Simulation summary

r²SCAN gives an O atom (bonded to 3 In at 2.06 to 2.20 Å) in InGaZnO4 (amorphous, low density, 5.53 g/cm³) (defect-free, quenched sample 1) (remark: such values missed their lab check; a learned potential made the glass) a C_Q(¹⁷O) of -3.32 MHz and a quadrupole asymmetry parameter η of 0.57.
r²SCAN predicts that an O atom (bonded to 3 In and 1 Zn; 3.92 Å from the defect) at an O vacancy holding two H (charge +2; as one H on metal and a hydroxyl; the missing O was bonded to 4 In; nearest metals In at 2.0 Å, In at 2.1 Å, In at 2.4 Å, In at 2.6 Å and In at 3.5 Å) in a-In-Zn-O (cation ratio In:Zn = 1:1) (remark: such values missed their lab check; a learned potential made the glass) has a C_Q(¹⁷O) of -1.79 MHz and a quadrupole asymmetry parameter η of 0.58.
LAK on r²SCAN geometries gives an O atom (bonded to 1 In, 1 Ga and 2 Zn; to 1 Ga and 2 Zn without the defect; 3.06 Å from the defect) at interstitial H (charge +1; as a hydroxyl; nearest metals Zn at 2.3 Å, Zn at 2.5 Å, In at 2.7 Å, Ga at 2.9 Å and Ga at 3.0 Å) in amorphous mixed oxide of indium, gallium and zinc in the atomic proportions 2:2:1 (remark: such values missed their lab check; a learned potential made the glass; includes a lasting rearrangement of the glass; the sign means little, as η is near 1) a C_Q(¹⁷O) of 2.19 MHz.
HSE06 on r²SCAN geometries gives an O atom (bonded to 1 Ga and 2 Zn; 2.40 Å from the defect) at interstitial H (charge -1; as a hydroxyl; nearest metals Zn at 2.4 Å, Zn at 2.4 Å, Ga at 2.5 Å, Zn at 2.6 Å and Ga at 2.8 Å) in amorphous mixed oxide of indium, gallium and zinc in the atomic proportions 4:2:3 (remark: such values missed their lab check; a learned potential made the glass; it may ionize in a larger cell; metals trap two of the electrons, and in HSE06 such forms are almost never as stable as charge +1) a C_Q(¹⁷O) of 5.99 MHz.
HSE06 on r²SCAN geometries gives an O atom (bonded to 1 In and 2 Zn; 3.52 Å from the defect) at an O vacancy holding one H (charge +1; as H on metal; the missing O was bonded to 1 In, 1 Ga and 1 Zn; nearest metals Ga at 1.6 Å, Zn at 2.0 Å, In at 2.4 Å, Zn at 3.5 Å and Zn at 3.7 Å) in amorphous mixed oxide of indium, gallium and zinc in the atomic proportions 2:1:2 (remark: such values missed their lab check; a learned potential made the glass) a C_Q(¹⁷O) of 3.89 MHz.
r²SCAN predicts that an O atom (bonded to 1 In, 2 Ga and 1 Zn at 1.88 to 2.28 Å) in amorphous In-Ga-Zn oxide (In:Ga:Zn = 1:2:1) (defect-free, quenched sample 3) (remark: such values missed their lab check; a learned potential made the glass) has a C_Q(¹⁷O) of 1.25 MHz and a quadrupole asymmetry parameter η of 0.61.
r²SCAN gives an O atom (bonded to 3 Ga; 3.74 Å from the defect) at an O vacancy holding one H (charge +1; as H on metal; the missing O was bonded to 3 Ga; nearest metals Ga at 1.8 Å, Ga at 1.8 Å, Ga at 2.2 Å, Ga at 3.5 Å and Ga at 3.9 Å) in a-In-Ga-O (cation ratio In:Ga = 1:5) (remark: such values missed their lab check; a learned potential made the glass) a C_Q(¹⁷O) of 4.86 MHz and a quadrupole asymmetry parameter η of 0.08.
HSE06 on r²SCAN geometries predicts that an O atom (bonded to 4 In; 2.74 Å from the defect) at an O vacancy holding one H (charge -1; as H on metal; the missing O was bonded to 3 In and 1 Ga; nearest metals In at 1.6 Å, In at 1.7 Å, In at 2.5 Å, In at 3.3 Å and In at 3.4 Å) in amorphous mixed oxide of indium, gallium and zinc in the atomic proportions 4:1:1 (remark: such values missed their lab check; a learned potential made the glass; it may ionize in a larger cell; metals trap two of the electrons, and in HSE06 such forms are almost never as stable as charge +1) has a C_Q(¹⁷O) of -3.15 MHz.
LAK on r²SCAN geometries predicts that an O atom (bonded to 2 In, 1 Ga and 1 Zn; 3.39 Å from the defect) at an O vacancy holding two H (charge +2; as one H on metal and a hydroxyl; the missing O was bonded to 2 In and 1 Zn; nearest metals In at 1.9 Å, Zn at 2.3 Å, In at 2.6 Å, Ga at 2.9 Å and Ga at 3.3 Å) in amorphous In-Ga-Zn oxide (In:Ga:Zn = 3:2:1) (remark: such values missed their lab check; a learned potential made the glass) has a C_Q(¹⁷O) of -1.38 MHz.
LAK on r²SCAN geometries predicts that an O atom (bonded to 3 In and 1 Ga; 2.88 Å from the defect) at an O vacancy holding one H (charge -1; as H on metal; the missing O was bonded to 3 In and 1 Zn; nearest metals In at 1.7 Å, In at 2.0 Å, In at 2.3 Å, In at 3.5 Å and In at 3.9 Å) in amorphous mixed oxide of indium, gallium and zinc in the atomic proportions 10:1:1 (remark: such values missed their lab check; a learned potential made the glass; it may ionize in a larger cell; metals trap two of the electrons, and in HSE06 such forms are almost never as stable as charge +1) has a C_Q(¹⁷O) of -3.03 MHz.
r²SCAN gives an O atom (bonded to 2 Ga and 1 Zn at 1.85 to 2.01 Å) in amorphous In-Ga-Zn oxide (In:Ga:Zn = 1:3:2) (defect-free, quenched sample 2) (remark: such values missed their lab check; a learned potential made the glass) a C_Q(¹⁷O) of 4.31 MHz and a quadrupole asymmetry parameter η of 0.60.
HSE06 on r²SCAN geometries gives an O atom (bonded to 1 In, 2 Ga and 1 Zn; 3.63 Å from the defect) at interstitial H (charge -1; as a hydroxyl; nearest metals Zn at 2.4 Å, Zn at 2.4 Å, In at 2.7 Å, In at 2.7 Å and Ga at 2.7 Å) in amorphous mixed oxide of indium, gallium and zinc in the atomic proportions 5:1:3 (remark: such values missed their lab check; a learned potential made the glass; it may ionize in a larger cell; metals trap two of the electrons, and in HSE06 such forms are almost never as stable as charge +1) a C_Q(¹⁷O) of 3.40 MHz.
LAK on r²SCAN geometries predicts that an O atom (bonded to 3 In at 2.07 to 2.13 Å) in a-In-Ga-O (cation ratio In:Ga = 3:1) (defect-free, quenched sample 4) (remark: such values missed their lab check; a learned potential made the glass) has a C_Q(¹⁷O) of 5.38 MHz.
LAK on r²SCAN geometries predicts that an O atom (bonded to 3 Ga; 2.84 Å from the defect) at an O vacancy holding two H (charge +2; as one H on metal and a hydroxyl; the missing O was bonded to 3 Ga; nearest metals Ga at 1.6 Å, Ga at 2.0 Å, Ga at 2.7 Å, Ga at 3.4 Å and Ga at 3.4 Å) in a-Ga-Zn-O (cation ratio Ga:Zn = 2:1) (remark: such values missed their lab check; a learned potential made the glass; includes a lasting rearrangement of the glass; the sign means little, as η is near 1) has a C_Q(¹⁷O) of 4.31 MHz.
LAK on r²SCAN geometries predicts that an O atom (bonded to 2 Ga and 1 Zn; 1.96 Å from the defect) at an O vacancy holding one H (charge +1; as H on metal; the missing O was bonded to 1 In, 2 Ga and 1 Zn; nearest metals Ga at 2.0 Å, Ga at 2.2 Å, Zn at 2.2 Å, In at 2.6 Å and Ga at 2.9 Å) in amorphous mixed oxide of indium, gallium and zinc in the atomic proportions 2:3:1 (remark: such values missed their lab check; a learned potential made the glass; includes a lasting rearrangement of the glass; the sign means little, as η is near 1) has a C_Q(¹⁷O) of 4.68 MHz.
r²SCAN gives an O atom (bonded to 1 Ga and 2 Zn; to 1 Ga and 3 Zn without the defect; 2.84 Å from the defect) at an O vacancy (charge +2; the missing O was bonded to 2 Ga and 2 Zn; nearest metals Zn at 2.4 Å, Ga at 2.4 Å, Zn at 2.5 Å, Ga at 3.0 Å and Zn at 3.1 Å) in amorphous In-Ga-Zn oxide (In:Ga:Zn = 1:3:6) (remark: such values missed their lab check; a learned potential made the glass) a C_Q(¹⁷O) of 6.32 MHz and a quadrupole asymmetry parameter η of 0.32.